Simulation summary

a-Si₃N₄ surface bearing 4.3 NH₂ groups and 4.3 NH groups per nm², full inhibitor layer of pinacolborane (bound by HBpin + H* → BC6H12O2* + H2), surface cell area 1.16 nm², 1.7 molecules nm⁻² / r2SCAN+rVV10 (remark: one patch of a glass that a learned potential made; the slab has a lower form) / widest opening diameter with the most weakly bound molecule removed: 7.8 Å / fractional surface coverage by the molecules' van der Waals spheres: 0.62 / diameter of the largest gap in the layer: 3.8 Å / mean height of the topmost atoms of the molecules above the surface: 5.5 Å
OH-terminated amorphous Al₂O₃ (7.2 OH nm⁻²), full inhibitor layer of trimethoxy(phenyl)silane (bound by SiPh(OMe)3 + H* → SiC8H11O2* + CH4O), surface cell area 1.11 nm², 2.7 molecules nm⁻² / r2SCAN+rVV10 (remark: one patch of a glass that a learned potential made; sensitive to the site; the full layer is bonded otherwise than a lone molecule; the slab has a lower form) / widest opening diameter with the most weakly bound molecule removed: 3.9 Å / fractional surface coverage by the molecules' van der Waals spheres: 0.93 / diameter of the largest gap in the layer: 1.8 Å / mean height of the topmost atoms of the molecules above the surface: 6.5 Å